DFT results

compound; symmetry; system; method; result
Sr2TiSnO6; I4/m; +1.6% uniaxial strain along [001], other dimensions held; PBEsol; "⟨dNN⟩ 2.103 Å; minimum distance from Sn to its nearest neighbors 2.056 Å; maximum distance from Sn to its first-shell neighbors 2.088 Å"
ZrPtS4; -; sheet, +1.6% uniaxial strain along a shortest lattice vector, other dimensions held; PBE; "⟨dNN⟩ 2.464 Å; vertical distance between the top and bottom atoms 2.954 Å; minimum distance from Zr to its nearest neighbors 2.578 Å; maximum distance from Zr to its first-shell neighbors 2.579 Å"
InScO₃; P6₃/mmc; on the lattice of InGaO3; PBE; "⟨dNN⟩ 2.036 Å; average Sc-site bond length (5 nearest neighbors) 1.987 Å"
Ag₄PbP₁₀; R3m; on the lattice of Cu4PbP10; PBEsol; "⟨dNN⟩ 2.233 Å; mean distance between the Ag site and its first-shell neighbors 2.384 Å"